Computed values

With rev-vdW-DF2, we obtain for CH₃OH* → CH₂OH* + H* on Cp-precovered Ir(211) (1.6 Cp/nm²) (1.82 nm² cell) (remark: this method missed its lab check on clean surfaces' barriers) an activation barrier relative to the adsorbed reactant of 0.49 eV, a reverse barrier referenced to the products adsorbed separately of 1.23 eV and a transition-state energy referenced to the vapour-phase reactant of -0.30 eV.